Computed values

[r2SCAN meta-GGA] α-Al2O3 in R-3c, complex of interstitial oxygen and carbon substituting for aluminum, charge +1, C1 symmetry, local vibrational mode: the 4th highest of 4: polar angle θ of the displacement relative to c (defect O) = 72 °
[r2SCAN meta-GGA] β-Si3N4 in P63/m, C on Si's site next to Ti on Si's site, charge -2, C1 symmetry, local vibrational mode: the 2nd highest of 2 found about its light atoms, in a phonon gap (remark: the ground state's spin is unsure; the defect has a further local mode, which wasn't calculated; further local modes may be missing; may lie within the host's longitudinal optical band): polar angle θ of the displacement relative to c (defect C) = 83 °